First-principles data

At the HSE06 ΔSCF on r²SCAN geometries level, interstitial Rh in monoclinic HfO2 (P21/c) (charge +1, atom: Rh with 4 O at 2.04 Å and 2 Hf at 2.51 Å, part of the defect) (remark: such values missed their lab check, which had only other elements) shows a Rh 3d core-level binding energy shift relative to substitutional Rh on the Hf site in charge state -1 of -1.67 eV.